DFT results

rev-vdW-DF2 predicts that MoO2Br2(ads) on O-precovered Mo(110) with an O areal density of 6.2 × 10^14 cm⁻² (lateral cell area: 1.12 nm²) (remark: this method missed its lab check on clean surfaces; the layer rearranges into a higher form than its reference, and a lower one may exist; it may split as it lands) has an adsorption energy (negative if bound) of -4.20 eV and a change in adsorption energy from the clean surface (positive if weaker) of 1.23 eV.
DFT-HSE06 predicts that interstitial hydrogen near the interface between amorphous SiO2 and amorphous InGaZnO4 in model 2 (within amorphous InGaZnO4, 3.5 Å off interface 2, attached to 1 O in charge state q = +1, to 1 Ga and 1 In in charge state q = -1) (remark: one site in one model; a metastable level; the glass itself may hold the carrier; not converged with the cell's size; a charge may be bound only by the small cell; this method missed its lab check) has a vertical level above valence band of amorphous InGaZnO4 (charge 0 to -1) of 1.99 eV, a relaxation energy after the vertical transition (charge 0 to -1) of 1.28 eV, a vertical level above valence band of amorphous InGaZnO4 (charge -1 to 0) of 0.11 eV, a relaxation energy after the vertical transition (charge -1 to 0) of 0.61 eV and a mass-weighted displacement ΔQ between the charge states (0/-1) of 4.8 amu^½ Å.
transition-state theory on optB88-vdW//r2SCAN+rVV10 predicts that the reaction O-H* + Ru(tmm)(CO)3 → O-Ru(CO)3(tmm·H)* (Ru(tmm)(CO)3 = tricarbonyl(trimethylenemethane)ruthenium) on amorphous Si2N2O substrate exposing 1.7 NH2, 3.4 OH and 3.4 NH sites per square nanometer (1.18 nm² periodic slab, gas held at 10 Pa) (remark: r2SCAN+rVV10 missed its lab check on sticking probabilities; its edge-sharing tetrahedra may be unusually reactive; one patch of a glass that a learned potential made; the product can fall back, so it assumes a further step that takes 1 s; the slab has a lower form) has a log10 of the net rate per site in s⁻¹, ignoring competing reactions (150 °C) of -6.6, a log10 of the net rate per site in s⁻¹, ignoring competing reactions (250 °C) of -8.1, a log10 of the net rate per site in s⁻¹, ignoring competing reactions (350 °C) of -9.0 and a log10 of the net rate per site in s⁻¹, ignoring competing reactions (450 °C) of -9.7.
HISS gives interstitial H near the interface of orthorhombic Hf0.5Zr0.5O2(100) on amorphous SiO2 (2.8 Å into the amorphous SiO2 from interface 2, bonded to 1 O at charge +1, bonded to 1 Si + 1 Zr at charge -1) (remark: one site in one model; its depth differs with its charge; the same calculation in HSE06 missed its lab check) an effective correlation energy U (charge 0) of -2.68 eV.